{"formula": "otherwise H-saturated Si(001)(2×1)", "case": "reaction SiH3CH3(g) → SiH3* + CH3* (dissociative adsorption) at neighbouring atoms of two dimers in one row (bare Ge and bare Ge), surface cell area 2.36 nm²", "xc": "r²SCAN+rVV10", "Si-Ge distance at the transition state (a bond that the reaction forms) [Å]": 2.81, "C-Ge distance at the transition state (a bond that the reaction forms) [Å]": 2.36, "Si-C distance at the transition state (a bond that the reaction breaks) [Å]": 2.06, "lower bound on the transition state's imaginary frequency [cm-1]": 331}